{"formula": "Ba2Mg5Si3", "sg": "P4mm", "xc": "r²SCAN", "electronic density of states near the Fermi level (within about 0.2 eV) [states/eV per atom]": 0.259}
{"formula": "WCo5", "sg": "P-62m", "xc": "GGA-PBEsol", "electronic density of states near the Fermi level (within about 0.2 eV) [states/eV per atom]": 1.026, "spin polarization near the Fermi level [%]": -21.45, "maximum local spin moment [Bohr magnetons]": 0.841}
{"formula": "tetragonal Sc5Pt4Sn", "sg": "#123", "case": "+2.4% uniaxial strain along [100]", "xc": "GGA-PBEsol", "electronic density of states near the Fermi level (within about 0.2 eV) [states/eV per atom]": 0.658}
{"formula": "hexagonal MnNiSi", "case": "at 1.5 GPa", "xc": "GGA-PBEsol", "electronic density of states near the Fermi level (within about 0.2 eV) [states/eV per atom]": 0.610, "spin polarization near the Fermi level [%]": -9.11, "maximum local spin moment [Bohr magnetons]": 2.243, "MAE per atom (> 0 for easy axis) [meV per atom]": -0.001, "magnetocrystalline anisotropy energy per unit volume (positive values favor an easy axis) [MJ/m³]": -0.012, "orbital moment m_orb of the most strongly magnetic element [Bohr magnetons]": 0.011}
{"formula": "Co3N", "sg": "P6322", "xc": "MS1", "electronic density of states near the Fermi level (within about 0.2 eV) [states/eV per atom]": 0.564, "spin polarization near the Fermi level [%]": -13.46, "maximum local spin moment [Bohr magnetons]": 1.130}
{"formula": "hexagonal TiN", "sg": "#187", "case": "on the lattice of MoN", "xc": "MS2", "electronic density of states near the Fermi level (within about 0.2 eV) [states/eV per atom]": 0.409, "Fermi-surface average of vF [10⁵ m/s]": 3.029, "spin polarization near the Fermi level [%]": 32.25, "maximum local spin moment [Bohr magnetons]": 0.509}
{"formula": "6R-TaS2", "case": "+3.6% shear strain between [11-20] and [0001]", "xc": "r2SCAN+D3(BJ)", "electronic density of states near the Fermi level (within about 0.2 eV) [states/eV per atom]": 0.564, "ΔE vs. the undeformed cell [meV per atom]": 1.230, "shear stress τ [GPa]": 0.570}
{"formula": "orthorhombic In2Al2NAs3", "sg": "#65", "xc": "GGA-PBEsol", "electronic density of states near the Fermi level (within about 0.2 eV) [states/eV per atom]": 0.340}